DFT results

Within r²SCAN+rVV10, Mg_Zn–V_O complex at the 180° (21-30) domain wall in wurtzite ZnO (an IDB* with a kink every 2½ cells, whose step moves those kinks, charge 0, defect at (0.333, 0.667, 0) and (-0.333, 0.333, 0) of the non-polar parent's cell, one defect per 89 Å² of wall) (remark: not checked against measurements) is found to have a binding energy to the wall (positive if they attract) of 0.168 eV and a size of its energy difference between the two domains of 0.000 eV.